{"compound": "Ba2BiInSe5", "space_group": "Cmc21", "system": "(100) surface, ending in Ba2BiInSe5 over Ba2BiInSe5, from the bulk band edges", "method": "HSE06", "E_vac − E_VBM [eV]": 5.13}
{"compound": "zinc-blende boron nitride", "system": "Heᵢ migration, q=0", "method": "CCSD(T) embedded in RPA+", "remark": "this method missed its lab check", "3D migration barrier [eV]": 2.44}